the study of a defect (r2SCAN+rVV10, along one configuration coordinate) predicts that a Pd dopant on an Ag site in K8Ag8Mg8HfSn7O32 (P1) has a Huang-Rhys factor of the defect of 4.0 and a room-temperature linewidth of the acceptor emission band of 0.36 eV.
the study of a defect (r2SCAN, along one configuration coordinate) predicts that an As dopant on a Se site in Be4Se3S (Pmn2_1) has a Huang-Rhys factor of the defect of 7.4 and a room-temperature linewidth of the acceptor emission band of 0.42 eV.
the study of a defect (r2SCAN+rVV10, along one configuration coordinate) gives P on S's site in CdZn2Be2S5 (P21) a Huang-Rhys factor of the defect of 9.4 and a room-temperature linewidth of the acceptor emission band of 0.35 eV.
the study of a defect (r2SCAN, along one configuration coordinate) gives a C dopant on a N site in KP4N7 (Pnma) a Huang-Rhys factor of the defect of 8.3.
the study of a defect (r2SCAN, along one configuration coordinate) predicts that Ge on As's site in MgBeSi2As4 (I-4) has a Huang-Rhys factor of the defect of 8.3 and a room-temperature linewidth of the acceptor emission band of 0.30 eV.
the study of a defect (r2SCAN+rVV10, along one configuration coordinate) gives an Al dopant on a Si site in Be2SiS2Br4 (Fdd2) a Huang-Rhys factor of the defect of 19.7 and a room-temperature linewidth of the acceptor emission band of 0.54 eV.
the study of a defect (r2SCAN+rVV10, along one configuration coordinate) gives Ge on As's site in MgCdSn2As4 (I-4) a Huang-Rhys factor of the defect of 5.6 and a room-temperature linewidth of the acceptor emission band of 0.19 eV.